Calculated properties

Compound  Space group  Case  Theory  Result
ZnCd$_2$BeS$_4$ (11-20)  R3m, No. 160  9.6 Å film  HSE03  computed smallest direct gap 2.783 eV
Co$_5$GeSi$_4$  P4/m, No. 83  -  PET-OMat-S (machine-learned potential)  volume 11 Å³/atom